Simulation summary

* splitting of Ru(PF2)(PF3)2* into co-products Ru(PF2)(PF3)* and PF3* on the (0001) face of ruthenium: harmonic transition-state theory on optB88-vdW//rev-vdW-DF2 (remark: the same calculation in rev-vdW-DF2 missed its lab check on barriers; an earlier saddle may be higher) log10(k_1/s⁻¹), forward step, T = 200 °C 8.6, log10(k_1/s⁻¹), forward step, T = 300 °C 9.3, log10(k_1/s⁻¹), forward step, T = 400 °C 9.8, log10(k_rev/s⁻¹) at 300 °C, per site at unit coverages 7.5
* reaction Mo(N(CH3)2)4* → Mo(CH3NCH2)(N(CH3)2)3* + H* on Mo(110) precovered with 3.4 N(CH3)2 per nm², cell cross-section 1.75 nm^2: harmonic transition-state theory on rev-vdW-DF2 (remark: this method missed its lab check on clean surfaces' barriers; the barrier may be too low, as DFT didn't follow the whole path; may be too fast, as any rise to the separated fragments isn't counted) log10(k_1/s⁻¹), forward step, T = 200 °C 11.9, log10(k_1/s⁻¹), forward step, T = 300 °C 12.2, log10(k_1/s⁻¹), forward step, T = 400 °C 12.3, base-10 logarithm of the reaction probability per incident gas molecule at 300 °C, if not blocked by the layer -4.1